| formula | symmetry | case | functional | remark | result | lab value |
|---|---|---|---|---|---|---|
| Rh (metallic rhodium) | - | - | SCAN | - | density of states at the Fermi level 1.170 states/eV per atom; mean Fermi velocity 6.685 10⁵ m/s | - |
| (11$\bar{2}$0) ordered Ga$_{0.125}$Al$_{0.875}$ surface | R$\bar{3}$m | 5.5 Å film | r²SCAN+D3(BJ)-ATM | - | density of states at the Fermi level 0.357 states/eV per atom | - |
| 1T-TiSSe | P3m1 | sheet, 1 layer | PBEsol | - | density of states at the Fermi level 0.281 states/eV per atom | - |
| LiAg3 | P63/mmc | - | PBEsol | - | density of states at the Fermi level 0.317 states/eV per atom | - |
| zirconium titanium nitride ZrTi$_{2}$N$_{3}$ | Immm | - | rev-vdW-DF2 | - | density of states at the Fermi level 0.426 states/eV per atom | - |
| W (tungsten) | - | (111) surface, 21.1 Å film | r²SCAN+SOC | - | density of states at the Fermi level 0.373 states/eV per atom | - |
| (110) ordered Ta$_{0.5}$Nb$_{0.5}$Se$_{4}$ surface | P422 | 8.3 Å film | LDA | doubtful | density of states at the Fermi level 0.459 states/eV per atom | - |
| fcc Fe | Fm-3m | - | SCAN | not the ground state | density of states at the Fermi level 0.808 states/eV per atom; mean Fermi velocity 4.060 10⁵ m/s; spin polarisation near the Fermi level -67.52 %; largest spin moment on one atom 2.678 μB | ordered moment = 0.7 μB (γ, for Fe, neutron diffraction) |
| (001) epsilon-FeSi-type nickel monosilicide surface | - | 11.2 Å film | PBEsol | - | density of states at the Fermi level 0.320 states/eV per atom | - |
| δ′-Ti2N | I41/amd | (101) surface, 11.2 Å film | PBEsol | - | density of states at the Fermi level 0.792 states/eV per atom | - |
| (100) β-tin-type indium(III) antimonide surface | I$\bar{4}$m2 | 9.0 Å film | revPBE | doubtful | density of states at the Fermi level 0.429 states/eV per atom | - |
| iron niobium selenide FeNbSe$_{4}$ | Cm | 2D slab, 5 layers | r²SCAN+rVV10 | doubtful | density of states at the Fermi level 0.239 states/eV per atom | - |
| CdSiS$_{3}$ | P3m1 | 2D slab, 2 layers | PBE+D3(BJ) | - | density of states at the Fermi level 0.314 states/eV per atom | - |
| TiSnS$_{2}$Se$_{2}$ | Cm | 2D slab, 3 layers | LDA | - | density of states at the Fermi level 0.204 states/eV per atom | - |
| NbSSe | P6$_{3}$mc | 2D slab, 3 layers | PBE+rVV10L | - | density of states at the Fermi level 0.983 states/eV per atom | - |
| hafnium cobalt nickel silicide Hf$_{2}$CoNi$_{3}$Si$_{4}$ | Cm | (010) surface, 3.7 Å film | PBEsol | doubtful: the cells may differ in a second way, such as a distortion that only some of them made, so their differences needn't come from the stated change | density of states at the Fermi level 0.498 states/eV per atom | - |
| LuS (lutetium monosulfide) | P6$_{3}$/mmc | (10$\bar{1}$0) surface, 12.5 Å film | PBEsol | - | density of states at the Fermi level 0.765 states/eV per atom | - |
| TiN (titanium mononitride) | - | (110) surface, 7.4 Å film | r²SCAN | - | density of states at the Fermi level 0.429 states/eV per atom | - |
| TaSi2 | I4/mmm | (001) surface, 4.1 Å film | PBE | - | density of states at the Fermi level 0.746 states/eV per atom | - |
| titanium germanide TiGe | P6$_{3}$/mmc | - | PBEsol | - | density of states at the Fermi level 0.252 states/eV per atom; mean Fermi velocity 3.315 10⁵ m/s | - |
| (001) intermetallic PdAg$_{2}$ surface | Immm | 8.6 Å film | revPBE | - | density of states at the Fermi level 0.274 states/eV per atom | - |
| cobalt palladium silicide CoPdSi$_{2}$ | P2$_{1}$ | - | PBEsol | - | density of states at the Fermi level 0.442 states/eV per atom | - |
| (010) intermetallic RhCo surface | Amm2 | 5.5 Å film | PBEsol | - | density of states at the Fermi level 1.661 states/eV per atom; spin polarisation near the Fermi level -41.55 %; largest spin moment on one atom 1.924 μB | - |
| TaSe$_{2}$ (tantalum diselenide) | P6$_{3}$/mmc | 2D slab, 2 layers | LDA | - | density of states at the Fermi level 0.900 states/eV per atom | - |
| Si2CGe | R3m | (11-20) surface, 6.7 Å film | RPBE | doubtful: the cells may differ in a second way, such as a distortion that only some of them made, so their differences needn't come from the stated change | density of states at the Fermi level 0.303 states/eV per atom | - |
| γ-TiCu | P4/nmm | (001) surface, 17.5 Å film | LDA | - | density of states at the Fermi level 1.008 states/eV per atom | - |
| (11$\bar{2}$0) ordered Ta$_{0.5}$Nb$_{0.5}$C surface | P$\bar{6}$m2 | 5.5 Å film | PBE | - | density of states at the Fermi level 0.258 states/eV per atom | - |
| (010) intermetallic ZrNb$_{2}$ surface | Fmmm | 4.9 Å film | PBEsol | doubtful | density of states at the Fermi level 1.787 states/eV per atom | - |
| (110) rock-salt hafnium monocarbide surface | - | 9.7 Å film | LDA | doubtful | density of states at the Fermi level 0.336 states/eV per atom | - |
| SbGaSe$_{2}$Te | R3m | 2D slab, 2 layers | r²SCAN+D3(BJ) | - | density of states at the Fermi level 0.145 states/eV per atom | - |
| (110) B2 CoFe surface | Pm$\bar{3}$m | 16.1 Å film | r²SCAN | - | density of states at the Fermi level 0.343 states/eV per atom; spin polarisation near the Fermi level -31.84 %; largest spin moment on one atom 3.153 μB | - |
| barium tin germanide BaSnGe$_{2}$ | Cmcm | (001) surface, 10.4 Å film | WC | - | density of states at the Fermi level 0.189 states/eV per atom | - |